Calculated properties

* film of Ti5Si3(10-10) (P6_3/mcm) on AgCoO2(0001) (P6_3/mmc): r2SCAN+rVV10 (remark: this method failed a lab check: work of separation) work of separation 2.92 J m-2
* C49-TiSi2(131) contact to Si(111) with interstitial oxygen at the interface, 1.3·10¹⁴ at./cm²: r2SCAN (remark: another sort of site lies lower; an idealized interface; this method failed its lab check) energy difference, interstitial in the Si interior minus principal interface site 0.67 eV, E(interstitial at interface) − E(main interface site) 0.00 eV, energy cost of moving the impurity from the main interface site to an interstitial site in bulk C49-TiSi2 2.63 eV, segregation-profile energy at the Si site in the bulk-like region of C49-TiSi2, zero at the main interface site 2.44 eV
* AuCu on InGaAs2(001): r2SCAN interfacial energy σ 0.54 J m-2
* Mo(110) on top of Y2SiO5(−111): r2SCAN+rVV10 (remark: this method failed a lab check: a work of adhesion's change between two substrates) work of separation 1.45 J m-2, adhesion energy Wad (capped at twice the metal's surface energy) 1.45 J m-2, equilibrium contact angle 125 deg
* BL NbFeTe3: r2SCAN+rVV10 normal stiffness per unit area 48.2 GPa/nm, interlayer shear stiffness 22.6 GPa/nm, spacing between the closest atomic planes of the two layers 2.669 Å
* film of Hf(10-11) (P6_3/mmc) on TiC(100) (Fm-3m): r2SCAN+rVV10 work of separation 3.90 J m-2, minimum atom–atom distance between film and substrate 2.21 Å, work function of Hf minus that of TiC -0.67 eV
* Be(0001) on top of YF3(111): r2SCAN+rVV10 with HSE06 band edges ΦBn 3.85 eV
* AlGaN (Al content 68.75%)–InGaN (In content 12.5%) heterointerface, coherently strained to (0001)-oriented GaN: HSE06 + SOC barrier height for electrons going from Al0.6875Ga0.3125N to In0.125Ga0.875N -1.170 eV, theoretical bandgap of Al0.6875Ga0.3125N 4.447 eV, theoretical bandgap of In0.125Ga0.875N 2.746 eV
* K2O(111) (Fm-3m) with a NiB(110) (Cmcm) overlayer: r2SCAN+rVV10 with HSE06 band edges (remark: this method failed a lab check: a barrier's change between two metals on one substrate) ΦBn 2.54 eV, ΦBp 0.68 eV
* crystalline Ag3Ti/HfSiO4, interfacial oxygen 2 nm⁻²: r2SCAN (remark: a learned potential made the glass; this method failed its lab check) Φm,eff 4.526 eV
* Al(111) on top of NbC(110): r2SCAN+rVV10 interface distance d_int 1.90 Å
* interface between PdGe and InP(110): r2SCAN with HSE06 band edges (remark: this method failed a lab check: a barrier's change between two contacts on one III–V crystal; this method failed a lab check: a barrier's change between two nitrides or other such compounds on Si or Ge) ΦBn 0.33 eV, ΦBp 1.01 eV
* P63/mmc Al5C3N(0001) on P-3m1 La2O3(0001): r2SCAN+rVV10 work of separation 0.94 J m-2, minimum atom–atom distance between film and substrate 1.89 Å, interface dipole barrier 0.59 eV
* GaN covered by Ti0.6P0.4O2.2: r2SCAN with hybrid band edges (remark: a learned potential made the glass; this method failed a lab check: barrier for electrons) conduction-edge offset (Ti0.6P0.4O2.2 minus GaN) 1.394 eV
* interface between V2H and α-Ga2O3(11-20): r2SCAN interfacial energy σ -2.01 J m-2
* film of CdGeAs2(110) (I-42d) on MoS2(0001) (P6_3/mmc): r2SCAN+rVV10 with HSE06 band edges barrier height for holes going from CdGeAs2 to MoS2 0.48 eV, barrier height for electrons going from MoS2 to CdGeAs2 -0.51 eV